Compound	Symmetry	Case	Functional	D(E) averaged from about 0.4 eV below to about 0.4 eV above EF [states/eV per atom]
Ta₂MoGe₂Si₄	#5	neutral V(Si) defect (next to 3 Mo, 5 Si and 2 Ta), 27-atom cell	r2SCAN-L	0.340